{"compound": "amorphous InGaZnO4 (cooled at 3 K/ps)", "system": "O atom (bonded to 2 In, 1 Ga and 1 Zn; 3.91 Å from the defect) at an O vacancy (charge 0; the missing O was bonded to 1 In, 1 Ga and 2 Zn; nearest metals Zn at 1.4 Å, Zn at 1.7 Å, In at 2.3 Å, Ga at 2.7 Å and Ga at 3.1 Å)", "method": "HSE06 on r²SCAN geometries", "remark": "such values missed their lab check; a learned potential made the glass; includes a lasting rearrangement of the glass", "¹⁷O QCC (C_Q) [MHz]": -1.86}
{"compound": "rhombohedral Pb₃Ba", "space_group": "#166", "system": "r2SCAN structure", "method": "r²SCAN with spin–orbit coupling + Boltzmann transport with a constant mean free path", "remark": "the same calculation in r2SCAN missed its lab check; so anisotropic that a polycrystal's value can lie far from the mean", "initial slope dρ_H/dB of the ordinary Hall resistivity for B ∥ a at 295 K (negative if electron-like) [×10⁻¹⁰ m³/C]": -4.97, "ordinary Hall resistivity per unit field ρ_H/B at 295 K for weak B along c (negative for electron-like conduction) [×10⁻¹⁰ m³/C]": -4.20, "directionally averaged low-field Hall coefficient R_0 at T = 295 K [×10⁻¹⁰ m³/C]": -4.71}
{"compound": "chlorine interstitial (Cl_i) in a-In-Ga-Zn-O with In:Ga:Zn = 2:2:1", "system": "at a site where it rests at charge -1 as a chloride ion, with Cl bonded to In at 2.61 Å, In at 2.62 Å, In at 2.90 Å, Fermi level at the conduction band minimum, against ½Cl2", "method": "HISS", "remark": "a learned potential made the glass; not checked against measurements; one site in one model", "E_f (q = -1) [eV]": -0.99}
{"compound": "amorphous SiO₂ surface with an OH density of 4.1 nm⁻²", "system": "etch step (*O)3Si(OH) + HF(g) + NH3(g) → (*O)2SiF(OH) + *OH + NH3(g) (HF breaking the Si-O back bond, with NH3 as the proton's relay), at a site where one Si atom starts bonded to O at 1.60, O at 1.63, O at 1.64, O at 1.64 Å, 1.45 nm² cell", "method": "RPBE//r²SCAN+rVV10", "remark": "not checked against measurements; one patch of a glass that a learned potential made; one site of one small amorphous model; the surface is metastable, as it has a lower form", "total adsorption energy of both molecules before reaction, negative if bound [eV]": -1.20, "energy change of reaction, separated reactants to products after desorption [eV]": -0.24, "ΔE (separated reactants → separated products, best site) [eV]": -1.27, "energy of reaction from the isolated reactants to the adsorbed products, without desorption [eV]": -0.60}
{"compound": "the third transition state in the aqueous cleavage of the Ge-Si bond of GeHF2-SiH3 (a cluster model of SiGe) by HF2⁻", "system": "3 further explicit waters, etchant at 1 mol/L, associative path; at this point: Ge-Si breaks and H transfer", "method": "B3LYP-D4/C-PCM", "distance between the central Ge and the leaving Si [Å]": 3.229, "magnitude of the imaginary vibrational frequency [cm-1]": 133}
{"compound": "orthorhombic AlCu₃", "space_group": "#59", "system": "Al_Cu, the 2b Cu site, with the a axis shorter than b", "method": "PBEsol + dilute-defect thermodynamics", "remark": "not checked against measurements", "effective defect formation energy in the stoichiometric compound at low temperature [eV]": 0.42}
{"compound": "CH₂NH₂* ⟶ CH₂NH* + H* at the Si-terminated (011) facet of PtSi (lattice constants b < a < c)", "method": "harmonic transition-state theory on r²SCAN+rVV10//rev-vdW-DF2", "remark": "the same calculation in rev-vdW-DF2 missed its lab check on barriers", "log10 of the rate constant of the forward reaction in s⁻¹ at 200 °C": 4.2, "log10 of the rate constant of the forward reaction in s⁻¹ at 300 °C": 5.7, "log10 of the rate constant of the forward reaction in s⁻¹ at 400 °C": 6.7, "log10 of the backward rate constant in site⁻¹ s⁻¹ at 300 °C and unit coverages": -0.8}
{"compound": "the aqueous cleavage of the Si-N bond of Si(OSiH3)(NH2)2-NHSiH3 (a cluster model of silicon oxynitride) by water (helped by H3PO4)", "system": "3 further explicit waters, etchant at 1 mol/L, associative path", "method": "ωB97M-V/SMD//B3LYP-D4", "remark": "this method missed its lab check; no saddle was found, so a constrained structure stands in for it", "ΔE‡_el (separated reactants → TS1, Si-O bond formation) [kJ mol⁻¹]": -47.8}
{"compound": "hydroxylated monoclinic HfO₂(1̄11) with 2.3×10¹⁴ cm⁻² terminal and 2.3×10¹⁴ cm⁻² bridging OH groups", "system": "reaction O-H* + SiMe3(OMe) → O-SiMe3* + MeOH (first ligand exchange), 1.31 nm² cell", "method": "r²SCAN+rVV10", "zero-point vibrational energy (ZPVE) correction to the adsorption energy of the reactant before it reacts [eV]": 0.00, "ZPE contribution to the overall reaction energy, with reactants and products both at infinite separation [eV]": 0.01}
{"compound": "zinc-blende GaAs", "system": "(N_As + V_Ga) complex, charge -1, spin 1, about Cs symmetry, nucleus: As with 3 Ga at 2.44 to 2.47 Å, 3.61 Å from the atom with the most spin", "method": "HSE06", "remark": "the isotropic part lacks core polarization; in a test radical the isotropic part was over 25% off the all-electron value", "⁷⁵As hyperfine principal component A_1 (ordered by increasing magnitude) [MHz]": 224, "principal HFCC A(⁷⁵As), intermediate in magnitude [MHz]": 227, "largest-magnitude principal value of the ⁷⁵As hyperfine tensor [MHz]": 362}
{"compound": "orthorhombic Si₂N₂O", "space_group": "#36", "system": "Tiᵢ, in the lowest form on its migration path", "method": "HSE06", "remark": "a rival form or path lies close; not checked against measurements", "relaxation volume ΔV_rel of the +2 charge state, Fermi energy at the valence band edge [Å3]": -5.3, "charge-state +2 relaxation volume, Fermi level pinned to the conduction band edge [Å3]": 13.2}
{"compound": "zinc-blende BN", "system": "Bᵢ, charge +2, spin 1/2, about C3v symmetry, nucleus: N with 4 B at 1.50 to 1.59 Å, 2.49 Å from the atom with the most spin, mean of 3 alike", "method": "DD-PBE0 on HSE06 geometries", "remark": "this charge is never the stable one", "¹⁴N isotropic hyperfine coupling constant [MHz]": 9.43, "¹⁴N dipolar HFCC A_dip (A∥ = A_iso + 2A_dip) [MHz]": 1.33, "¹⁴N NQCC [MHz]": 0.46, "net unpaired spin inside the atomic Voronoi polyhedron [electrons]": 0.023}